Computed values

At the HSE06 on r2SCAN geometries level, an O atom (bonded to 4 In; 3.16 Å from the defect) at two interstitial H from a split H2 (charge 0; as one H on metal and a hydroxyl; the metals nearest to either H are In at 1.9 Å, In at 2.0 Å, In at 2.5 Å, In at 2.6 Å and In at 2.7 Å) in amorphous In-Ga-Zn oxide (In:Ga:Zn = 10:1:1) (remark: such values missed their lab check; a learned potential made the glass) shows a ¹⁷O C_Q of 2.56 MHz.
At the HSE06 on r2SCAN geometries level, an O atom (bonded to 2 In and 2 Zn; 2.72 Å from the defect) at an O vacancy (charge +2; the missing O was bonded to 3 In; nearest metals In at 2.4 Å, In at 2.5 Å, Zn at 2.8 Å, In at 3.2 Å and In at 3.4 Å) in amorphous InZnO_x (In/Zn = 2/1) (remark: such values missed their lab check; a learned potential made the glass) shows a ¹⁷O C_Q of 4.04 MHz.
According to LAK on r2SCAN geometries, an O atom (bonded to 2 In and 2 Zn; 3.36 Å from the defect) at an O vacancy holding two H (charge +2; as one H on metal and a hydroxyl; the missing O was bonded to 2 In and 1 Zn; nearest metals Zn at 1.9 Å, In at 2.0 Å, In at 2.0 Å, In at 3.2 Å and Zn at 3.9 Å) in amorphous InZnO_x (In/Zn = 1/2) (remark: such values missed their lab check; a learned potential made the glass) has a ¹⁷O C_Q of 1.71 MHz.
At the r²SCAN level, an O atom (bonded to 3 In and 1 Zn; 3.18 Å from the defect) at an O vacancy holding one H (charge +1; as H on metal; the missing O was bonded to 2 In and 1 Ga; nearest metals Ga at 1.7 Å, In at 2.4 Å, In at 2.6 Å, In at 3.3 Å and In at 3.6 Å) in amorphous multicomponent oxide with In, Ga and Zn cations in a mole ratio of 4:1:1 (remark: such values missed their lab check; a learned potential made the glass; the sign means little, as η is near 1) shows a ¹⁷O C_Q of -2.84 MHz and an EFG asymmetry parameter η of 0.98.
At the HSE06 on r2SCAN geometries level, an O atom (bonded to 1 Ga and 2 Zn; 2.41 Å from the defect) at an O vacancy with one H 2.4 Å away (charge -1; as H on metal; the missing O was bonded to 1 Ga and 2 Zn; the metals nearest to the vacant site are Ga at 1.4 Å, Zn at 1.6 Å, Zn at 1.7 Å, Ga at 3.3 Å and Ga at 3.4 Å) in amorphous GaZnO_x (Ga/Zn = 1/1) (remark: such values missed their lab check; a learned potential made the glass; metals trap two of the electrons) shows a ¹⁷O C_Q of 4.53 MHz.
At the HSE06 on r2SCAN geometries level, an O atom (bonded to 2 Ga and 1 Zn; 2.76 Å from the defect) (the higher in coupling of 2 such) at an O vacancy with one H 3.6 Å away (charge -1; as H on metal; the missing O was bonded to 2 Ga and 1 Zn; the metals nearest to the vacant site are Ga at 1.5 Å, Ga at 1.6 Å, Zn at 2.1 Å, Ga at 3.2 Å and Ga at 3.2 Å) in amorphous GaZnO_x (Ga/Zn = 2/1) (remark: such values missed their lab check; a learned potential made the glass; metals trap two of the electrons; includes a lasting rearrangement of the glass) shows a ¹⁷O C_Q of 5.98 MHz.
According to r²SCAN, an O atom (bonded to 2 In and 2 Zn; 2.75 Å from the defect) at an O vacancy (charge +2; the missing O was bonded to 4 In; nearest metals In at 2.3 Å, In at 2.4 Å, In at 2.4 Å, Zn at 2.8 Å and In at 3.3 Å) in amorphous multicomponent oxide with In, Ga and Zn cations in a mole ratio of 1:1:2 (remark: such values missed their lab check; a learned potential made the glass; includes a lasting rearrangement of the glass) has a ¹⁷O C_Q of 2.78 MHz and an EFG asymmetry parameter η of 0.69.
According to LAK on r2SCAN geometries, an O atom (bonded to 2 In and 1 Ga; 2.58 Å from the defect) at interstitial H (charge +1; as a hydroxyl; nearest metals In at 2.6 Å, Ga at 2.6 Å, In at 2.7 Å, In at 2.8 Å and In at 3.5 Å) in amorphous InGaO_x (In/Ga = 2/1) (remark: such values missed their lab check; a learned potential made the glass) has a ¹⁷O C_Q of 3.27 MHz.
At the LAK on r2SCAN geometries level, an O atom (bonded to 3 Ga; 2.62 Å from the defect) at an O vacancy holding one H (charge -1; as H on metal; the missing O was bonded to 3 Ga; nearest metals Ga at 1.5 Å, Ga at 1.7 Å, Ga at 2.0 Å, Ga at 3.1 Å and Ga at 3.3 Å) in amorphous Ga2O3 (a-Ga2O3) (remark: such values missed their lab check; a learned potential made the glass; metals trap two of the electrons) shows a ¹⁷O C_Q of 6.11 MHz.
At the r²SCAN level, an O atom (bonded to 1 In and 2 Ga; 2.91 Å from the defect) (the higher in coupling of 2 such) at an O vacancy (charge 0; the missing O was bonded to 1 In and 2 Ga; nearest metals Ga at 1.5 Å, In at 1.5 Å, Ga at 2.5 Å, Ga at 3.3 Å and In at 3.4 Å) in amorphous InGaO_x (In/Ga = 1/2) (remark: such values missed their lab check; a learned potential made the glass) shows a ¹⁷O C_Q of 5.49 MHz and an EFG asymmetry parameter η of 0.76.
According to HSE06 on r2SCAN geometries, an O atom (bonded to 1 In and 2 Ga; 2.80 Å from the defect) at interstitial H (charge -1; as H on metal; nearest metals Ga at 1.9 Å, In at 1.9 Å, Ga at 3.0 Å, Ga at 3.2 Å and Ga at 3.5 Å) in amorphous InGaO_x (In/Ga = 1/5) (remark: such values missed their lab check; a learned potential made the glass; usually not the lowest form at this charge) has a ¹⁷O C_Q of 5.92 MHz.
According to r2SCAN with semicore states, an O atom (bonded to 2 In and 2 Zn at 2.04 to 2.21 Å) in amorphous In-Zn oxide (In:Zn = 1:1) (defect-free, quenched sample 7) (remark: such values missed their lab check; a learned potential made the glass) has a ¹⁷O C_Q of -3.47 MHz.
According to LAK on r2SCAN geometries, an O atom (bonded to 2 In, 1 Ga and 1 Zn; 3.39 Å from the defect) at interstitial H (charge -1; as H on metal; nearest metals Zn at 1.6 Å, Ga at 1.7 Å, Ga at 3.2 Å, Ga at 3.5 Å and Zn at 3.6 Å) in amorphous multicomponent oxide with In, Ga and Zn cations in a mole ratio of 2:3:1 (remark: such values missed their lab check; a learned potential made the glass; usually not the lowest form at this charge) has a ¹⁷O C_Q of 2.67 MHz.
According to r²SCAN, an O atom (bonded to 3 In; 3.26 Å from the defect) at interstitial H (charge -1; as a hydroxyl; nearest metals Ga at 2.4 Å, In at 2.6 Å, In at 2.7 Å, In at 2.8 Å and In at 2.9 Å) in amorphous InGaO_x (In/Ga = 3/1) (remark: such values missed their lab check; a learned potential made the glass; metals trap two of the electrons, and in HSE06 such forms are almost never as stable as charge +1; includes a lasting rearrangement of the glass; the sign means little, as η is near 1) has a ¹⁷O C_Q of 4.85 MHz and an EFG asymmetry parameter η of 0.95.
According to r²SCAN, an O atom (bonded to 3 In and 1 Zn; 3.12 Å from the defect) at an O vacancy (charge 0; the missing O was bonded to 4 In; nearest metals In at 1.9 Å, In at 2.3 Å, In at 2.5 Å, In at 2.7 Å and Zn at 3.1 Å) in amorphous In-Zn oxide (In:Zn = 5:1) (remark: such values missed their lab check; a learned potential made the glass; it may ionize in a larger cell) has a ¹⁷O C_Q of 3.70 MHz and an EFG asymmetry parameter η of 0.46.
According to HSE06 on r2SCAN geometries, an O atom (bonded to 2 In, 1 Ga and 1 Zn; 3.07 Å from the defect) at an O vacancy (charge 0; the missing O was bonded to 1 In, 1 Ga and 1 Zn; nearest metals Zn at 2.1 Å, In at 2.3 Å, Ga at 2.5 Å, Ga at 2.6 Å and Zn at 3.2 Å) in amorphous In-Ga-Zn oxide (In:Ga:Zn = 3:2:1) (remark: such values missed their lab check; a learned potential made the glass) has a ¹⁷O C_Q of -2.88 MHz.